LDA + Kubo-Greenwood on PBEsol geometries gives Al randomly substituted for W in ditungsten nitride [I41/amd] (3.1 per 100 lattice sites, or 5% of the W sites, atoms at rest, averaged over directions) (remark: not checked against measurements) a residual electrical resistivity of 57.3 μΩ·cm and a residual electrical resistivity normalized by defect concentration of 18 μΩ cm per % of sites.
r2SCAN + Kubo-Greenwood on PBEsol geometries gives randomly placed interstitial N atoms in Rh [Fm-3m] (12.0 per 100 lattice sites, atoms at rest, averaged over directions) (remark: not checked against measurements) a residual electrical resistivity of 25.8 μΩ·cm and a residual electrical resistivity normalized by defect concentration of 2.1 μΩ cm per % of sites.
PBEsol + Kubo-Greenwood gives Re randomly substituted for Al in intermetallic Re2Al [I4/mmm] (6.2 per 100 lattice sites, or 19% of the Al sites, atoms at rest, averaged over directions) (remark: not checked against measurements) a residual electrical resistivity of 126 μΩ·cm and a residual electrical resistivity normalized by defect concentration of 20 μΩ cm per % of sites.
r2SCAN + Kubo-Greenwood on PBEsol geometries gives Li randomly substituted for Al in lithium aluminide [Fd-3m] (6.2 per 100 lattice sites, or 12% of the Al sites, atoms at rest, averaged over directions) (remark: not checked against measurements; over 15% unsure, as the sampled cells differ) a residual electrical resistivity of 78.1 μΩ·cm and a residual electrical resistivity normalized by defect concentration of 12 μΩ cm per % of sites.
PBEsol + Kubo-Greenwood predicts that randomly placed interstitial B atoms in Mo [Im-3m] (12.0 per 100 lattice sites, atoms at rest, averaged over directions) (remark: not checked against measurements) has a residual electrical resistivity of 57.3 μΩ·cm and a residual electrical resistivity normalized by defect concentration of 4.8 μΩ cm per % of sites.
LDA + Kubo-Greenwood on PBEsol geometries gives randomly placed interstitial B atoms in W [Im-3m] (3.0 per 100 lattice sites, atoms at rest, averaged over directions) (remark: not checked against measurements; spin-orbit coupling, which is left out, would probably raise it) a residual electrical resistivity of 16.1 μΩ·cm and a residual electrical resistivity normalized by defect concentration of 5.4 μΩ cm per % of sites.
r2SCAN + Kubo-Greenwood on PBEsol geometries predicts that randomly distributed C interstitials in tungsten disilicide [I4/mmm] (3.2 per 100 lattice sites, atoms at rest, averaged over directions) (remark: not checked against measurements; the extrapolation to zero broadening is over 20% unsure; the cells have too few levels near the Fermi level for a sure extrapolation; the host has few or slow carriers, so it may be off severalfold; the interstitials may not be on their most stable site; another site could change it twofold or more) has a residual electrical resistivity of 124 μΩ·cm and a residual electrical resistivity normalized by defect concentration of 39 μΩ cm per % of sites.
LDA + Kubo-Greenwood on PBEsol geometries predicts that randomly distributed O interstitials in intermetallic IrAl [Pm-3m] (2.8 per 100 lattice sites, atoms at rest, averaged over directions) (remark: not checked against measurements; spin-orbit coupling, which is left out, would probably raise it) has a residual electrical resistivity of 88.4 μΩ·cm and a residual electrical resistivity normalized by defect concentration of 31 μΩ cm per % of sites.
PBEsol + Kubo-Greenwood predicts that site-exchange disorder in nickel monoaluminide [Pm-3m] (long-range order parameter 0.51, where 1 is ordered and 0 random, atoms at rest, averaged over directions) (remark: not checked against measurements; a cell changed shape, which a film might not allow) has a residual electrical resistivity of 69.9 μΩ·cm.
r2SCAN + Kubo-Greenwood on PBEsol geometries predicts that B randomly substituted for C in tantalum monocarbide [Fm-3m] (2.9 per 100 lattice sites, or 6% of the C sites, atoms at rest, averaged over directions) (remark: not checked against measurements; the extrapolation to zero broadening is over 20% unsure) has a residual electrical resistivity of 1.8 μΩ·cm and a residual electrical resistivity normalized by defect concentration of 0.62 μΩ cm per % of sites.
LDA + Kubo-Greenwood on PBEsol geometries predicts that Fe randomly substituted for Si in iron disilicide [P4/mmm] (6.2 per 100 lattice sites, or 9% of the Si sites, begun with parallel moments, atoms at rest, averaged over directions, two spin channels in parallel) (remark: not checked against measurements; spin mixing could raise it; the true value may be far higher, owing to localization; the host has few or slow carriers, so it may be off severalfold; functionals differ widely on it) has a residual electrical resistivity of 323 μΩ·cm and a residual electrical resistivity normalized by defect concentration of 52 μΩ cm per % of sites.
PBEsol + Kubo-Greenwood predicts that vacancies created by randomly removing Nb atoms in niobium trialuminide [I4/mmm] (D022 structure, 6.2 per 100 lattice sites, or 25% of the Nb sites, atoms at rest, averaged over directions) (remark: not checked against measurements; the true value may be far higher, owing to localization; may be somewhat high, as the method gives the perfect crystal a resistivity too; the host has few or slow carriers, so it may be off severalfold) has a residual electrical resistivity of 338 μΩ·cm and a residual electrical resistivity normalized by defect concentration of 54 μΩ cm per % of sites.